Calculated properties

Mo(110) (bare) against a-Si3N4 terminated by NH2 at 4.3 per nm² and NH at 4.3 per nm², initial uptake of tetrakis(dimethylamido)molybdenum after the inhibitor acetic acid (100 Pa; a full layer wherever it stays), p_precursor = 10 Pa; transition-state theory on optB88-vdW//r²SCAN+rVV10 (no better than guessing on published processes) (remark: r2SCAN+rVV10 missed its lab check on sticking probabilities; first steps on ideal surfaces, not a film's selectivity; one patch of a glass that a learned potential made; the limits are for a further step that takes 1 s or no time; the reference surface relaxed to a lower form; the slab has a lower form; this approach missed its lab check on selectivity; uptake on Si3N4 may be too low); lower bound on the orders of magnitude by which uptake is faster on Mo(110) than on Si3N4 at 150 °C: 11.7; upper limit of the log10 uptake-rate ratio Mo(110)/Si3N4 at 150 °C: 19.3